scandium iridium boride (Sc$_2$Ir$_5$B$_4$) [Fmmm, no. 69], neutral boron monovacancy (VB), 33-atom cell, from the pure elements
functional: DFT-HSE06
remark: doubtful: it includes the strain energy of another functional's geometry
defect formation energy: 1.23 eV

La5Sn3Cl [P63/mcm], neutral Sn vacancy, 36-atom cell, from the pure elements
functional: DFT-r2SCAN
defect formation energy: 3.35 eV

calcium zinc fluoride (CaZn$_3$F$_8$) [Cm, no. 8], neutral native fluorine interstitial (F$_\text{i}$), 36-atom cell, from the pure elements
functional: DFT-PBEsol
defect formation energy: 0.40 eV

ordered In$_{0.875}$Al$_{0.125}$P [Fmm2, no. 42], neutral interstitial lithium (Li$_\text{i}$), 32-atom cell, from the pure elements
functional: DFT-PBEsol
remark: doubtful
defect formation energy: -0.02 eV